Compound & Space group & Case & Method & Remark & log₁₀ solubility of O (O/host atomic ratio) at 100 °C & log₁₀ solubility of O (O/host atomic ratio) at 400 °C & log₁₀ solubility of O (O/host atomic ratio) at 800 °C \\
\hline
elemental silver & Fm$\bar{3}$m & vacancy-trapped oxygen, vacancies in thermal equilibrium, O$_2$ partial pressure of 1 bar, neglecting compound formation & r2SCAN & not checked against measurements & -9.4 & -6.6 & -5.1 \\
metallic rhodium & Fm$\bar{3}$m & $\mathrm{O_{i}}$ center, at 1 bar O$_2$, assuming no compound formation & r2SCAN+rVV10 on rescaled r2SCAN geometries & the same calculation in r2SCAN missed its lab check on heats of solution & -19.2 & -12.7 & -9.7 \\
titanium monoaluminide & P4/mmm & $\mathrm{O_{i}}$ center, p(H$_2$O) = p(H$_2$) = 1 bar, assuming no compound formation & r2SCAN+rVV10 on rescaled r2SCAN geometries & not checked against measurements; run without spin, though r2SCAN would give the crystal moments; beyond the dilute limit, so only a formal value & 17.7 & 8.9 & 4.9 \\